DFT results

Ba4ZnO [Cmcm], (100) surface, 10.2 Å film by N12 => vacuum work function 2.0 eV